Crystal & Space group & Case & Functional & Remark & EA [eV] \\
\hline
YLF (lithium yttrium tetrafluoride) & - & (0 0 1) face, film thickness 5.3 Å & r²SCAN & - & 1.4 \\
lead titanium oxide (PbTi2O5) & Pmmn, orthorhombic & (1 0 0) face, film thickness 9.3 Å & HSE12s & - & 2.1 \\
(1 0 0)-oriented NaBGeO4 surface & I-4, tetragonal & film thickness 4.8 Å & HSE & - & 1.0 \\
(0 1 0)-oriented BiAsS3 surface & Pnma, orthorhombic & film thickness 3.8 Å & HISS & - & 3.2 \\
ordered W0.5Mo0.5S1.5Se0.5 & Pmc2_1, orthorhombic & sheet, 3-layer slab & mTASK & doubtful & 4.7 \\
cadmium diiodide & - & sheet & GGA-PBEsol & - & 3.8 \\
FrPbBi & Imm2 & (010) surface, 14.3 Å film & optPBE-vdW & - & 3.1 \\
(1 0 0)-oriented matlockite-type BaFCl surface & P4/nmm, tetragonal & film thickness 10.9 Å & r²SCAN & - & 0.7 \\